Calculated properties

When gaseous In2(C8H18As)2(Et)4 in the saturated vapor over solid In2(C8H18As)2(Et)4 (C8H18As has SMILES CC(C)(C)[As-]C(C)(C)C) (molecular crystal, space group P2/c, Z = 2 in the primitive cell) is calculated with rev-vdW-DF2 (remark: this method missed its lab check on differences between like compounds; melting and decomposition are ignored; this method overstates metal-organics' vapor pressures, on average over tenfold; this functional's sublimation energies depend on the pseudopotentials), the molar fraction at a saturation vapour pressure of 1 Torr is 0.92.